With WC, we obtain for Ta5W4Cu (space group P4/mmm) a calculated bandgap of 0.00 eV.

Calculations on P substituting for O (next to 4 La) in La6MoO12 (space group R-3) (1 in 24) with PBEsol (remark: doubtful: two programs disagree under PBEsol) yield a maximum spin magnetic moment on a single atom of 0.532 μ_B.

Calculations on CdZn2Se2Te (space group P3m1) with PET-OMAD-S+D3(BJ) (machine-learned potential) (remark: without LO-TO splitting) yield a maximum zone-center phonon frequency (no LO-TO splitting) of 235 1/cm.

Calculations on V_O (q = 0) (site 5 of 5) in ZnMnSiO5 (space group P-1) (32-atom cell, from the pure elements) with PBEsol (remark: not the ground state) yield an E_form of 3.24 eV.

With PET-OMat-S (machine-learned potential), we obtain for Pb_Ge in Ba2GeSe4 (space group P21/m) (1 in 4) a ΔE_sub of 1.15 eV.

Calculations on the (100) surface of Ti2VC3 (space group I4/mmm) (9.0 Å film) with LDA (remark: doubtful: it includes the strain energy of another functional's geometry) yield a γ_surf of 3.82 J/m^2.

With LDA, we obtain for the (11-20) facet of GaAl3P3As (space group P3m1) (3.9 Å film) an IP of 5.98 eV.

Calculations on YZnGa3 (space group I4mm) with PBEsol yield a lowest ω_opt(Γ) (< 0 if imaginary) of 37.54 1/cm.